Formula & Case & Method & Remark & Result \\
\hline
α-cristobalite SiO2(101) with 4.9 Q3 silanols (single Si-OH) per nm² & reaction O-SiMe2(NMe2)* + MeOH → O-SiMe2(OMe)* + HNMe2 (co-reactant's ligand exchange; following O-H* + SiMe2(NMe2)2 → O-SiMe2(NMe2)* + HNMe2; the grafted Si is bonded to one O of the surface), 1.63 nm² surface cell & ωB97M-V//r²SCAN+rVV10 & r2SCAN+rVV10 missed its lab check on barriers; a higher saddle may lie on the way & ΔE‡ (from the adsorbed state) 1.21 eV; ΔE‡ measured from the infinitely separated reactants 0.45 eV \\
Cl-terminated Si(100)-(2×1), one Cl per surface dimer atom & reaction Cl* + aniline → NHPh* + HCl, 1.18 nm² supercell & r²SCAN+rVV10 & this method missed its lab check on barriers; the saddle may be that of another motion & barrier height measured from the adsorbed state 0.85 eV; transition-state level, with the zero of energy at the separated reactants 0.46 eV \\